1. LuNbO4 in P-4m2, no. 115: r2SCAN crystallographic density D_x 8.212 g/cm³, mean nearest-neighbour distance 2.064 Å, lattice parameter along the a axis 3.546 Å, c 5.336 Å, mean bond length between the Lu site and its 4 nearest neighbours 2.129 Å
2. Ga2AlAs3 in P3m1: LDA crystallographic density D_x 4.870 g/cm³, mean nearest-neighbour distance 2.432 Å, lattice parameter along the a axis 3.977 Å, c 9.738 Å, mean bond length between the As site and its 4 nearest neighbours 2.435 Å